First-principles data

| Crystal | Space group | Case | Functional | Remark | Result |
|---|---|---|---|---|---|
| clean Mo(110) | - | one impact of a neutral 25 eV Kr atom, 0° off normal, aimed 0.1 Å from the uppermost Mo, initial line of flight 0.10 Å from top Mo and 1.47 Å from Mo at depth 2.1 Å, T_sub = 0 K, depth w.r.t. the uppermost host atom (+ below, − above) | r2SCAN molecular dynamics | one trajectory, not a mean | E_kin of the slab at 1.3 fs 0.00 eV; E_kin of the slab at 9.8 fs 0.00 eV; E_kin of the slab at 18.4 fs 0.00 eV; E_kin of the slab at 27 fs 0.01 eV; E_kin of the slab at 36.4 fs 1.24 eV; E_kin of the slab at 41 fs 6.64 eV |
| gallium monoarsenide (GaAs) | F4̄3m | Te_As at the perfect screw dislocation, Burgers vector 1/2⟨110⟩, line along ⟨110⟩, core structure: glide set, reconstructed with a double period, one defect per 16.0 Å of line | HSE06 on r2SCAN geometries | the same calculation in r2SCAN missed its lab check in Si | binding energy to the dislocation (positive = attractive) at a Fermi level 0.17 eV above the VBM 0.35 eV; binding energy to the dislocation (positive = attractive) at a Fermi level 1.16 eV above the VBM 0.97 eV |
| amorphous indium zinc oxide with an atomic In:Zn ratio of 1:5 | - | O atom (neighbours Zn at 1.97 Å (which has 4 O), Zn at 1.98 Å (5 O), Zn at 2.07 Å (4 O), In at 2.16 Å (5 O); 2.86 Å from the defect) at an O vacancy (charge +2; the missing O was bonded to 2 In and 2 Zn; nearest metals In at 1.8 Å, Zn at 2.2 Å, Zn at 2.5 Å, In at 2.9 Å and Zn at 3.2 Å), 1 eV smearing, energy calibration from the experimental ZnO peak position | LAK with a full core hole on r2SCAN geometries | not checked against measurements; a learned potential made the glass | absolute height of the 1st of 5 peaks in the oxygen K-edge absorption spectrum 0.26 Mb; oxygen K-edge photoabsorption cross section at peak 2 of 5 0.75 Mb; O K-edge absorption cross section at the 3rd of 5 peaks 0.73 Mb; maximum cross-section of the 4th of 5 peaks in the O K-edge absorption spectrum 0.53 Mb; maximum cross-section of the 5th of 5 peaks in the O K-edge absorption spectrum 0.46 Mb |
| monoclinic hafnium(IV) oxide | P2₁/c | W_Hf-Hᵢ, C1-symmetric defect with net charge 0 | RPBE at r2SCAN's lattice | - | d(H–W) at the defect 1.665 Å |
| the aqueous cleavage of the Si-O bond of Si(OH)3-OB(OH)2 (a cluster model of borosilicate glass) by water (helped by NH3) | - | 3 further explicit waters, etchant at 1 mol/L, associative path | r2SCAN-D4/SMD//B3LYP-D4 | this method missed its lab check | relative Gibbs energy of the pre-reactive complex (25 °C, separated reactants as zero) -3.0 kJ mol⁻¹; ΔG at 25 °C from the separated reactants to the first transition state (Si–O bond formation with hydrogen transfer) 40.6 kJ mol⁻¹; Gibbs energy of the addition intermediate at 25 °C measured from the isolated reactants 21.0 kJ mol⁻¹; Gibbs energy of the Si–O cleavage transition state (TS2) at 25 °C measured from the reactants at infinite separation 44.7 kJ mol⁻¹; Gibbs energy ΔG of the post-reactive complex relative to the reactants at infinite separation (25 °C) -0.1 kJ mol⁻¹ |
| cyclo[C(CHC)CH(O)CHCHCH]* → cyclo[C(CHC)CH(O)CHCCH]* + H* on Rh(100) | - | - | r2SCAN+rVV10//rev-vdW-DF2 | the same calculation in rev-vdW-DF2 missed its lab check | activation energy (Ea) relative to the adsorbed reactant state 0.99 eV |
| short-circuited TaN(111)/Hf₀.₅Zr₀.₅O₂(001)/TaN(111) capacitor with a polar Pca2_1 film and Ta-terminated electrodes | - | 8 cation planes thick, ordered alloy, rock-salt TaN strained to fit the film, abrupt single-domain model, polarization counted from cubic fluorite, with 1/2 N added for each outermost cation at its top interface, at the top electrode | PBEsol on r2SCAN+rVV10 geometries | the same calculation in r2SCAN+rVV10 missed its lab check; an electrode reconstructed; includes any change in the interface's bonding | ΔφBn on switching P from pointing toward the electrode to pointing away from it 0.10 eV |
| amorphous 1:1:2 indium-gallium-zinc oxide | - | O atom (bonded to 1 In, 1 Ga and 2 Zn at 1.86 to 2.14 Å), sample 7, generated by quenching, no defect introduced | LAK on r2SCAN geometries | such values missed their lab check; a learned potential made the glass | nuclear quadrupole coupling constant C_Q of ¹⁷O -3.76 MHz |
| barium-doped Hf₀.₅Zr₀.₅O₂ in the polar Pca2_1 phase, Ba on 3.12% of cation sites with compensating V_O on 1.56% of O sites | - | -3% biaxially strained (001) film, disorder represented by a single Zr₁₆Hf₁₅BaO₆₃ SQS, concerted polarization flip, polar and spacer layers exchanging roles | DFT (r2SCAN) | the same calculation in r2SCAN+rVV10 missed its lab check; real films switch at far lower fields | ideal coercive field from the steepest point of the switching energy profile, forward 14.7 MV/cm; ideal coercive field from the steepest point of the switching energy profile, backward 10.9 MV/cm |
| ZnCl₂(ads) on W(110) | - | - | rev-vdW-DF2 | some starts fell apart, so it may be short-lived | adsorption zero-point energy difference, adsorbed minus free state 0 eV; q_ads (Bader) -0.67 e; change in work function due to adsorption of one adsorbate per 1.14 nm² 0.06 eV; highest harmonic vibrational frequency of the adsorbate 254 1/cm |
| SiH₂I₂ adsorbed on (100)-oriented, Co/Si-terminated CoSi after prior adsorption of 4.3 PF₃ per nm² | - | lateral cell area: 1.17 nm² | RPBE//rev-vdW-DF2 | the same calculation in rev-vdW-DF2 missed its lab check on clean surfaces; an adsorbate has partly split; an adsorbed state may be short-lived; it may split as it lands; it binds differently on the clean surface | adsorption energy relative to that on the clean surface (positive = destabilized) 1.50 eV |
| the reaction Si3H8* + F* → SiH3SiH2SiH2* + HF* on Si/Ti-terminated C54-TiSi2(131) (axes a < b < c) | - | - | harmonic transition-state theory on r2SCAN+rVV10//rev-vdW-DF2 | the same calculation in rev-vdW-DF2 missed its lab check on barriers; only an estimate, as no saddle converged; further bonds break past the saddle | log₁₀(k1/s⁻¹), forward step, per site with θ = 1 for each adsorbed reactant, T = 200 °C -9.0; log₁₀(k1/s⁻¹), forward step, per site with θ = 1 for each adsorbed reactant, T = 300 °C -5.1; log₁₀(k1/s⁻¹), forward step, per site with θ = 1 for each adsorbed reactant, T = 400 °C -2.2 |